{"formula": "ZrPt2Ni", "sg": "P4/mmm", "xc": "DFT-PBEsol", "C13 [GPa]": 174.5, "C33 [GPa]": 342.4, "C44 [GPa]": 122.8, "Poisson's ratio (Voigt–Reuss–Hill average)": 0.298, "longitudinal sound velocity v_l (polycrystalline) [km/s]": 4.989, "shear sound speed (polycrystalline) [km/s]": 2.677}
{"formula": "ZrGaAl2", "sg": "I4/mmm", "xc": "DFT (LDA)", "C13 [GPa]": 45.90, "C33 [GPa]": 219.1, "C44 [GPa]": 90.27, "Poisson's ratio (Voigt–Reuss–Hill average)": 0.196, "longitudinal sound velocity v_l (polycrystalline) [km/s]": 6.582, "shear sound speed (polycrystalline) [km/s]": 4.049}
{"formula": "chalcopyrite lithium gallium selenide", "xc": "DFT-PBEsol", "C13 [GPa]": 34.08, "C33 [GPa]": 53.07, "C44 [GPa]": 26.35, "Poisson's ratio (Voigt–Reuss–Hill average)": 0.307, "longitudinal sound velocity v_l (polycrystalline) [km/s]": 3.808, "shear sound speed (polycrystalline) [km/s]": 2.008}
{"formula": "AlB₂P₂Sb", "sg": "P3m1, trigonal", "xc": "BEEF-vdW", "C13 [GPa]": 40.49, "C33 [GPa]": 248.9, "C44 [GPa]": 66.81, "Poisson's ratio (Voigt–Reuss–Hill average)": 0.201, "Vickers hardness (empirical model) [GPa]": 11.30, "longitudinal sound velocity v_l (polycrystalline) [km/s]": 7.285}
{"formula": "MgScTi", "sg": "I4mm", "xc": "DFT-PBEsol", "C13 [GPa]": 48.88, "C33 [GPa]": 85.90, "C44 [GPa]": 58.68, "orientationally averaged unscreened plasma frequency [eV]": 2.781, "ab-plane unscreened plasma frequency [eV]": 3.057, "ħω_p,c [eV]": 2.122}
{"formula": "PdO₂ (palladium dioxide)", "sg": "P-3m1, trigonal", "xc": "vdW-DF3-opt1", "C13 [GPa]": 34.18, "C33 [GPa]": 48.79, "C44 [GPa]": 22.36, "Poisson's ratio (Voigt–Reuss–Hill average)": 0.240}
{"formula": "Ga7P2As5", "sg": "R3m", "xc": "DFT-PBEsol", "C13 [GPa]": 34.54, "C33 [GPa]": 151.8, "C44 [GPa]": 40.61, "Poisson's ratio (Voigt–Reuss–Hill average)": 0.242, "Vickers hardness (empirical model) [GPa]": 6.921, "longitudinal sound velocity v_l (polycrystalline) [km/s]": 5.183}
{"formula": "Cr₂In", "sg": "I4/mmm, tetragonal", "xc": "DFT-PBEsol", "C13 [GPa]": 132.0, "C33 [GPa]": 221.6, "C44 [GPa]": 94.59, "Poisson's ratio (Voigt–Reuss–Hill average)": 0.284, "longitudinal sound velocity v_l (polycrystalline) [km/s]": 5.863, "shear sound speed (polycrystalline) [km/s]": 3.221}
{"formula": "CaYPt₂", "sg": "P4/mmm, tetragonal", "xc": "hybrid DFT (HSE06)", "C13 [GPa]": 52.96, "C33 [GPa]": 126.6, "C44 [GPa]": 33.46, "Poisson's ratio (Voigt–Reuss–Hill average)": 0.304, "longitudinal sound velocity v_l (polycrystalline) [km/s]": 3.567, "shear sound speed (polycrystalline) [km/s]": 1.892}
{"formula": "Li₂TeF₆", "sg": "P-31m, trigonal", "xc": "DFT-PBEsol", "C13 [GPa]": 41.94, "C33 [GPa]": 96.32, "C44 [GPa]": 41.90, "Poisson's ratio (Voigt–Reuss–Hill average)": 0.263, "longitudinal sound velocity v_l (polycrystalline) [km/s]": 4.880, "shear sound speed (polycrystalline) [km/s]": 2.767}
{"formula": "KScTe₂", "sg": "P6₃/mmc, hexagonal", "xc": "DFT-PBEsol", "C13 [GPa]": 19.74, "C33 [GPa]": 56.95, "C44 [GPa]": 19.88, "Poisson's ratio (Voigt–Reuss–Hill average)": 0.255, "longitudinal sound velocity v_l (polycrystalline) [km/s]": 3.612, "shear sound speed (polycrystalline) [km/s]": 2.073}
{"formula": "MgBeGe₂As₄", "sg": "I-4, tetragonal", "xc": "DFT-PBEsol", "C13 [GPa]": 49.04, "C33 [GPa]": 100.7, "C44 [GPa]": 44.79, "Poisson's ratio (Voigt–Reuss–Hill average)": 0.274, "longitudinal sound velocity v_l (polycrystalline) [km/s]": 4.965, "shear sound speed (polycrystalline) [km/s]": 2.771}
{"formula": "HfNbSn", "sg": "I4mm, tetragonal", "xc": "DFT-PBEsol", "C13 [GPa]": 93.44, "C33 [GPa]": 250.2, "C44 [GPa]": 87.17, "orientationally averaged unscreened plasma frequency [eV]": 3.134, "ab-plane unscreened plasma frequency [eV]": 2.849, "ħω_p,c [eV]": 3.637}
{"formula": "Bi₂S₂Se", "sg": "R-3m, rhombohedral", "xc": "rVV10", "C13 [GPa]": 23.86, "C33 [GPa]": 42.78, "C44 [GPa]": 22.81, "Poisson's ratio (Voigt–Reuss–Hill average)": 0.260}
{"formula": "MoIr2Al", "sg": "P4/mmm", "xc": "DFT-PBEsol", "C13 [GPa]": 201.2, "C33 [GPa]": 428.7, "C44 [GPa]": 200.6, "Poisson's ratio (Voigt–Reuss–Hill average)": 0.251, "longitudinal sound velocity v_l (polycrystalline) [km/s]": 5.872, "shear sound speed (polycrystalline) [km/s]": 3.384}
{"formula": "MgCaTe₂", "sg": "P4/mmm, tetragonal", "xc": "HISS", "C13 [GPa]": 21.04, "C33 [GPa]": 91.52, "C44 [GPa]": 24.35, "Poisson's ratio (Voigt–Reuss–Hill average)": 0.235, "longitudinal sound velocity v_l (polycrystalline) [km/s]": 4.290, "shear sound speed (polycrystalline) [km/s]": 2.524}